First-principles data

compound	space group	functional	remark	ΔEf [eV atom⁻¹]	measured
MgZr4Sc	Cmmm, orthorhombic	LDA	doubtful: it includes the strain energy of another functional's geometry	0.0	-
TaNb3Pd4	I4/mmm	PBEsol	-	-0.3	-
TiBr3	R-3, rhombohedral	r2SCAN+D3(BJ)	-	-1.6	formation enthalpy -553 kJ/mol, or -1.43 eV/atom (BiI3 type)
ZnCd4STe4	R3m, rhombohedral	PET-MAD-S 1.6+D3(BJ) (machine-learned potential)	-	-0.6	-
ZrN	P63/mmc, hexagonal	r2SCAN	-	-1.9	ZrN (B1, Fm-3m): formation enthalpy -365.5 kJ/mol
Ca3Ag2Zn	Cmmm	PET-MAD-S 1.6 (machine-learned potential)	-	-0.3	-
GaAgSrN	P4/nmm, tetragonal	HSE06	doubtful: it includes the strain energy of another functional's geometry	-0.4	-
Sr2CN2O	R-3m, rhombohedral	MACE-MPA-0 (machine-learned potential)	-	-1.5	-
Ga2MgS4	Cmcm, orthorhombic	r2SCAN	-	-0.9	-
HfNbC	P3m1, trigonal	RPA@r2SCAN	-	-0.6	-
YSi2Ge2	P-3m1, trigonal	MS2	doubtful: it includes the strain energy of another functional's geometry	-0.1	-
Al6BP7	R3m	optB86b-vdW	doubtful: it includes the strain energy of another functional's geometry	-0.5	-
SnCu2BeS4	I-4, tetragonal	HSE06	-	-0.6	-
TiPdGe	F-43m	vdW-DF2	-	-0.4	-
TiAg2NaF7	Cm, monoclinic	r2SCAN	-	-2.6	-
YCuTe2	I-42d, tetragonal	HSE06	-	-0.9	-